Calculated properties

[HSE06@PBE] GeSb₂Se₂Te₂, 2D sheet, biaxially strained in plane by +0.75% (remark: doubtful: the step to a band edge, which was taken from another method's bands, may not hold here): VBM depth below vacuum = 6.1 eV
[GW (G0W0 from PBEsol)] 3R-WS2 (R3m), at 1 GPa: calculated E_gap = 1.2 eV [measured: WS2 (3R, R3m) at ambient pressure: optical gap 2.07 eV]
[MACE-MPA-0 (machine-learned potential)] L10 MnGa (P4/mmm): enthalpy of formation = -0.2 eV per atom
[SevenNet-l3i5+D3(BJ) (machine-learned potential)] Hf₂PtNiGe₂ (P4̄m2): incompressibility = 165 GPa
[DFT (PBEsol)] HfZrO4 (Cmmm): average volume per atom = 13 Å^3/atom
[AM05] ordered Mg₀.₄Zn₀.₆Se (R3m) (remark: without LO-TO splitting): ω_max(Γ) = 328 cm-1
[PBE+D3(BJ)] Ti₂VS₂Se₄ (P3m1), +0.75% uniaxial strain parallel to [11̄00]: mean transverse normal strain = -0.165 %
[DFT (PBEsol)] MgGeN₂ (magnesium germanium nitride) (P3m1), under biaxial strain of -1% in the (0001) plane: average volume per atom = 12 Å^3/atom
[MACE-MPA-0 (machine-learned potential)] CoPt2Fe (Pmmm): enthalpy of formation = -0.2 eV per atom
[DFT (PBE)] Fe₃Co₂Ni₇ (Pmmm): longest Fe bond length in the first coordination shell = 2.527 Å
[SevenNet-l3i5 (machine-learned potential)] Cu₂GaAlO₄ (C2/m): lowest zone-centre optic mode frequency (negative when imaginary) = 90.13 cm-1
[DFT (PBE)] Fe5MnO8 (F-43m): magnetic moment per atom = 0.6 μB/atom [measured: Mn0.5Fe2.5O4 (alloy, spinel, Fd-3m): saturation moment per atom 0.643 μB]
[DFT (PBEsol)] ordered CdTe₀.₂₅Se₀.₇₅ (P4̄3m), keeping the Hg₄TeSe₃ lattice (remark: without LO-TO splitting): ω_max(Γ) = 170 cm-1
[DFT (PBE)] Ba₃HfTi₂O₉ (Amm2), -1% uniaxial strain parallel to [001]: calculated smallest valence-to-conduction band gap at the same k-point = 2.420 eV
[PET-OMat-S (machine-learned potential)] HfMoN₂ (P6̄m2), -0.8% uniaxial strain parallel to [11̄00]: average volume per atom = 13 Å^3/atom
[RPBE] SnGeHfSiO₈ (Imm2) (remark: doubtful: it includes the strain energy of another functional's geometry): enthalpy of formation = -2.0 eV per atom